Hg1 O2 Sr1 (R-3m, #166); DD-r²SCANH with spin-orbit coupling; excess of the least direct gap over the band gap by DD-r2SCANH: 0.21 eV
MgGa (I41/a), (110) surface; r²SCAN; surface energy: 0.7 J/m²